Calculated properties

[r2SCAN meta-GGA] Co2NiCu [R-3m]: energy of formation = 0.02 eV per atom
[r2SCAN+rVV10] LaLuSi [I4/mmm]: energy of formation = -0.66 eV per atom